Computed values

polar orthorhombic (Pca21) ZrO2 with La on 12.5% of the cation sites and W on 6.25% of the cation sites, stress-free, one quasi-random Zr26La4W2O64 cell, single domain, axis 1 the long one and 3 along the polarization as counted from fluorite / DFT-LDA (remark: not checked against measurements) / elastic constant C11 309 GPa / elastic constant C22 329 GPa / elastic constant C33 339 GPa / elastic constant C23 138 GPa / elastic constant C13 121 GPa / elastic constant C12 127 GPa
cubic Co in #225, atomic hydrogen adsorbed on the (111) surface, H at the B step of unreconstructed (332) (terrace width 11.3 Å, close-packed step with triangular microfacet), hcp threefold hollow, one H every 7.3 Å along the step, bound to 2 terrace Co and 1 upper-edge Co / GGA-PBEsol (remark: converged only to about 0.04 eV) / work function minus that of the bare surface 0.01 eV
amorphous-phase GeSe₂, reaction Ge-Se + H2S → Ge-SH + H-Se of one molecule with one Ge-Se bond, single 2.44 Å bond picked for low TS energy, attacked Ge 2-fold coordinated by Se, leaving Se 2-fold coordinated by Ge, bond angle at that Se 94° / r2SCAN+rVV10 (remark: this method missed its lab check on reaction energies; a learned potential made the glass; the attacked bond doesn't fully break) / reaction energy ΔE referenced to the isolated molecule and the bare glass, negative if favorable 0.22 eV
zircon-type HfSiO₄, pair made of an Al-on-Si substitution and an Al-on-Si substitution, charge -1, spin 1/2, about Cs symmetry, nucleus: Al with 4 O at 1.70 to 1.81 Å, part of the defect, 1.81 Å from the atom with the most spin / r2SCAN on HSE06 geometries (remark: this charge is never the stable one; the isotropic part lacks core polarization) / ²⁷Al isotropic hyperfine coupling constant -21.2 MHz / ²⁷Al anisotropic hyperfine constant b (A∥ = a + 2b) 1.00 MHz
ligand redistribution HfH₂F₂(g) + SiH₄(g) → HfH₃F(g) + SiH₃F(g) / ωB97X-D3(BJ) / length of the reacting Hf–F bond in the first reactant 1.89 Å / BO_Mayer(Hf–F) of the reacting bond in reactant 1 1.01 / atomic charge of Hf in the first reactant from Hirshfeld population analysis 0.87 e / r(Si-H) for the reacting bond of reactant 2 1.48 Å / Mayer bond order of the reacting Si-H bond in the second reactant 0.96 / Hirshfeld charge on Si in the second reactant 0.29 e
polar Pca2₁ phase of HfO₂ with 6.25 cat.% Lu and compensating vacancies on 1.56% of O sites, (111) epitaxial film, +2% biaxial strain, alloy modeled by one Hf₃₀Lu₂O₆₃ SQS / r2SCAN+rVV10 / average Bader charge of Lu 2.21 e / average Bader charge of Hf 2.73 e / average Bader charge of O -1.37 e
monoclinic HfO₂ in #14, Ir-on-Hf substitution / HSE / lowest stable charge state -5 e
hydroxylated α-Al₂O₃(0001) surface with 15.3 bridging OH groups per nm², O atom (in a molecule with no bond to the surface; bonded to H and O; accepting an H bond from O) of intact adsorbed H2O2, at a coverage of 0.73/nm² / r2SCAN ΔSCF on r2SCAN+rVV10 geometries (remark: not checked against measurements; less sure, as electrons probably drifted into a level that the hole pulls down) / O 1s BE shift (ref. O bound to H and O in H₂O₂ gas) -1.81 eV / final-state (screening) part of the O 1s shift relative to O bonded to H and O in gaseous H₂O₂ -1.52 eV
clean InP(110) surface with an adsorbed Mn_2 cluster, lowest-energy structure lying parallel to the surface / r2SCAN+rVV10 (remark: an atom lies within the surface) / min. d(Mn–Mn), intracluster 2.85 Å / d_min(P_surf) 2.37 Å / Σq_Bader over the cluster atoms 1.73 e / net Hirshfeld spin moment of the cluster 0.1 μB / adhesion energy of the cluster to the support, without cluster relaxation energy (positive = attractive) 4.72 eV
amorphous indium-gallium oxide (1:2 In:Ga), Ga atom (neighbours O at 1.87, 1.92, 1.98 and 2.13 Å; H at 1.63 Å; nearest metal Ga at 3.11 Å; 1.63 Å from the defect) at interstitial H (charge -1; as H on metal; nearest metals Ga at 1.6 Å, Ga at 2.0 Å, Ga at 2.9 Å, Ga at 3.0 Å and In at 3.1 Å) / r²SCAN (remark: such values missed their lab check; a learned potential made the glass; usually not the lowest form at this charge; the sign means little, as η is near 1) / ⁷¹Ga quadrupole coupling constant (C_Q) -14.1 MHz / electric-field-gradient (EFG) asymmetry η 0.90
Ti2AlN in P63/mmc, O trapped at a vacancy of Ti / r²SCAN (remark: not checked against measurements) / log10 of the vacancy concentration per host atom required to trap 50% of the O at 100 °C -3.2 / log10 of the vacancy concentration per host atom required to trap 50% of the O at 400 °C -2.0 / log10 of the vacancy concentration per host atom required to trap 50% of the O at 800 °C -1.5
NH₂/NH-terminated β-Si₃N₄(0001) (6.0 NH₂ nm⁻², 6.0 NH nm⁻²), band of the C-C stretch of CH3 bonded to C (mixed with the rock of CH3 bonded to C; the 2nd highest in wavenumber of 3 such; 2 modes per cell) at the reacting site after the step N-H* + Mo(NtBu)2(NMe2)2 → N-Mo(NtBu)2(NMe2)* + HNMe2, computational cell 1.5 nm² in area / r2SCAN+rVV10 (remark: such values missed their lab check in r2SCAN+rVV10; the product may have lower forms) / harmonic freq. (intensity-weighted avg.) 917 cm⁻¹ / harmonic frequency with H replaced by D 739 cm⁻¹
amorphous In-Ga-Zn oxide (In:Ga:Zn = 1:2:1), Zn atom (neighbours O at 2.01, 2.02, 2.03 and 2.07 Å; nearest metal Ga at 2.73 Å; 2.53 Å from the defect) at an O vacancy holding one H (charge 0; as H on metal; the missing O was bonded to 2 Ga and 1 Zn; nearest metals Ga at 1.7 Å, Ga at 1.9 Å, Zn at 2.6 Å, Ga at 3.0 Å and Ga at 3.2 Å) / LAK on r2SCAN geometries (remark: a learned potential made the glass; it may ionize in a larger cell; this form is never the stable one in HSE06) / l = 0 component of the spin population in the atom's PAW augmentation sphere 0.019 electrons / α minus β p-electron population in the atom's PAW sphere 0.021 electrons / local d spin magnetization in the PAW sphere 0.017 electrons
amorphous multicomponent oxide with In, Ga and Zn cations in a mole ratio of 2:1:3, O atom (bonded to 1 In and 3 Zn at 1.95 to 2.13 Å), undefected host, quenched structure no. 6 / LAK on r2SCAN geometries (remark: such values missed their lab check; a learned potential made the glass) / ¹⁷O quadrupolar coupling constant C_Q 2.37 MHz
initially bare TiN(100), then modified (added F: 8.4 per nm²), recoil ejection of TiF from the surface, kick along the outward normal to the group TiF as a whole, which has 5 Ti-N bonds to the surface and whose Ti lies 1.77 Å below the highest atom, 0.71 nm² cell at 0 K / r²SCAN / mean length of its Ti-N bonds to the surface before the kick 2.17 Å / intragroup Ti-F bond length before the kick 1.77 Å / net charge of the group from Bader analysis before the impulse 1.45 e / QTAIM charge of the kicked Ti atom prior to the kick 2.04 e / average net atomic charge (Bader) per N atom bonded to it before the recoil is applied -1.65 e
H-capped Si(110) (every first-layer Si bearing a single H), ordered monolayer of the alkene C6H12 (Si-H* + R-CH=CH2 → Si-CH2CH2R*, R = butyl), areal density 4.79 nm⁻², 2-molecule supercell / rev-vdW-DF2 / total number of gauche linkages in the tails 0 per cell / ⟨N_bonds⟩ (molecule–surface) 1 per molecule / average C–Si bond length (molecule–surface) 1.92 Å
orthorhombic Nb₃B₄ in #71 / GGA-PBEsol (remark: not checked against measurements) / square of the intraband plasma energy along the a axis 39.5 eV² / squared Drude plasma frequency (ħω_p)² along b 32.5 eV² / square of the intraband plasma energy along the c axis 29.7 eV²
NiSi(010) (clean surface, Pnma indexing, b = shortest axis), C atom (bonded to 3 H and N; C-N 1.48 Å; one of 2 alike) of intact adsorbed Ta(NMe2)5, at a coverage of 0.44/nm² / PBEsol ΔSCF on r2SCAN+rVV10 geometries (remark: not checked against measurements; the thin slab distorts; the surface is metastable, as it has a lower form; at best metastable, as a reacted form is lower) / C 1s XPS chemical shift vs. C bonded to 3 H and N in gas-phase Ta[N(CH3)2]5 (adsorbate-free surface work function added) -0.40 eV
slab of Pca2_1 HfO₂(111) in contact on both sides with the (111) surface of short-circuited vanadium electrodes, film thickness 6 cation planes, BCC V electrodes strained to the film, sharp interfaces, single domain, cubic fluorite reference for P / PBEsol with a finer k-mesh on r2SCAN+rVV10 geometries (remark: the same calculation in r2SCAN+rVV10 missed its lab check; an electrode reconstructed; includes any change in the interface's bonding) / electron barrier change ΔΦ_n upon polarization switching (away from the electrode minus toward it) -0.15 eV
aqueous-phase scission of the silicon–germanium bond in SiH₂(GeH₃)-GeH₃ (a molecular model for SiGe) by the HF₂⁻ ion, 6 additional explicit water molecules, 1 M etchant, associative mechanism / B3LYP-D4/C-PCM (remark: this method missed its lab check; rough, as its top isn't a saddle; ωB97M-V's barriers for Ge and SiGe are far above those from measured etch rates) / Gibbs free energy increase at 25 °C between the two points that define the ωB97M-V barrier 101.4 kJ/mol
the aqueous cleavage of the Si-H bond of SiH2(NH2)-H (a cluster model of hydrogen-rich nitride or polysilazane) by water, 3 further explicit waters, in pure water, associative path / ωB97M-V/SMD//B3LYP-D4 (remark: this method missed its lab check; the change with temperature is unreliable; probably overstates the barrier, as another protonated group would leave first) / largest free energy barrier at 80 °C measured from the reactants or any preceding minimum 104.3 kJ/mol / decadic logarithm of the Eyring–Polanyi rate per bond in s⁻¹ at 80 °C in neat water -2.6 / largest free energy barrier at 160 °C measured from the reactants or any preceding minimum 111.4 kJ/mol / decadic logarithm of the Eyring–Polanyi rate per bond in s⁻¹ at 160 °C in neat water -0.5
solid Zn(C18H24N3)2 (C18H24N3 has SMILES CC(C)(C)c1cccc([N-]c2cccc(C(C)(C)C)n2)n1), molecular crystal, space group P21, 4 formula units per primitive cell / rev-vdW-DF2 (remark: this method missed its lab check on differences between like compounds; this functional's sublimation energies depend on the pseudopotentials) / static-lattice sublimation energy 193.6 kJ/mol / heat of sublimation at 298 K (approximated as static energy − 2RT) 188.6 kJ/mol / energy cost of breaking up the lattice into free molecules without geometry relaxation 212.1 kJ/mol / ΔE_intra (crystal conformation → relaxed gas-phase conformation) -18.6 kJ/mol
amorphous In-Ga-Zn oxide (In:Ga:Zn = 1:3:6), O atom (neighbours Ga at 1.92 Å (which has 5 O), Zn at 1.97 Å (5 O), Zn at 1.98 Å (4 O), Zn at 2.08 Å (4 O)), defect-free, quenched sample 5, 1 eV broadening, energy scale calibrated to ZnO's measured peak / r2SCAN with a full core hole (remark: not checked against measurements; a learned potential made the glass) / peak absorption cross section at the oxygen K edge (1st peak out of 3) 1.10 Mb / cross section at the 2nd of 3 maxima in the O K-edge NEXAFS 1.02 Mb / O K-edge XANES intensity at the top of peak 3 of 3 (as a cross section) 0.74 Mb
(0001) LaF₃ surface, reaction La(dmae)3* → La vacancy + La(dmae)3(g) (dmae = 2-dimethylaminoethoxide) at a top La atom (originally bonded to 9 F), periodic surface cell, 1.33 nm² in area / ωB97M-V//r2SCAN+rVV10 (remark: not checked against measurements; a state may be metastable; crowded by its periodic images) / etch product desorption energy 7.20 eV